DFT results

[r²SCAN] intermetallic LiAcIr2Ga2 [#164]: distance between the nearest iridium and gallium atoms = 2.50 angstrom, distance between the nearest lithium and gallium atoms = 2.73 angstrom, distance between the nearest actinium and iridium atoms = 3.27 angstrom
[r²SCAN] intermetallic Mg4Ag [#139]: distance between the nearest magnesium and silver atoms = 2.85 angstrom, nearest-neighbour spacing d(Mg–Mg) = 3.09 angstrom
[r2SCAN+rVV10] C14H8CuN8 [#9]: distance between the nearest carbon and hydrogen atoms = 1.08 angstrom, distance between the nearest carbon and nitrogen atoms = 1.17 angstrom, distance between the nearest copper and nitrogen atoms = 1.95 angstrom
[r2SCAN+U] strontium chromium niobium oxide Sr2CrNbO6 [#12]: distance between the nearest chromium and oxygen atoms = 1.98 angstrom, distance between the nearest niobium and oxygen atoms = 1.98 angstrom, distance between the nearest strontium and oxygen atoms = 2.59 angstrom
[r²SCAN] La2S6O21 [P-1]: distance between the nearest sulfur and oxygen atoms = 1.42 angstrom, distance between the nearest lanthanum and oxygen atoms = 2.45 angstrom
[r²SCAN] TmNiAl [P-62m]: distance between the nearest nickel and aluminum atoms = 2.49 angstrom, distance between the nearest thulium and nickel atoms = 2.80 angstrom
[r²SCAN] intermetallic BaCaPtGa [#38]: distance between the nearest platinum and gallium atoms = 2.51 angstrom, distance between the nearest calcium and platinum atoms = 2.92 angstrom, distance between the nearest barium and gallium atoms = 3.42 angstrom
[r²SCAN] cesium sodium mercury fluoride CsNa2Hg2F7 [#139]: distance between the nearest mercury and fluorine atoms = 2.26 angstrom, distance between the nearest sodium and fluorine atoms = 2.31 angstrom, distance between the nearest cesium and fluorine atoms = 3.25 angstrom